compound & space group & case & theory & cell volume per atom [Å^3/atom] \\
\hline
TiMoN & P4/nmm, No. 129 & - & rVV10 & 12.2 \\
MgZn5S6 & P3m1, No. 156 & - & LDA & 19.1 \\
TiSi2-type RuAl2 & - & biaxially strained by +1% in the (100) plane & r²SCAN+SOC & 14.0 \\
Ge2BiSbSe5 & R3m, No. 160 & - & r²SCAN+rVV10 & 26.1 \\
Rh5Pb & P2/m, No. 10 & - & r2SCAN & 15.1 \\
MgZnSeS & P1, No. 1 & - & HSE06 & 22.4 \\
Ba3In2O5Se & P4/mmm, No. 123 & - & HSE12s & 18.7 \\
PtNi3O6 & R3, No. 146 & biaxially strained by +3% in the (0001) plane & PBEsol & 9.8 \\